wurtzite gallium mononitride (P63mc, No. 186), Mn-on-Ga substitution complexed with F in an interstitial position, charge 0, spin 3/2, about Cs symmetry, nucleus: Ga with 4 N at 1.94 to 1.98 Å, 3.22 Å from the atom with the most spin, mean of 2 alike by PBEsol on HSE06 geometries => quadrupole coupling eQVzz/h of ⁶⁹Ga 8.54 MHz, net spin on the atom (in its Voronoi cell) 0.010 electrons